Simulation summary

Q: What does DFT (PBEsol) give for NbGeC2 (space group #156) (at the lattice parameters of NbSiC2)?
A: The electronic density of states near the Fermi level (within about 0.4 eV) is 0.221 states/eV per atom.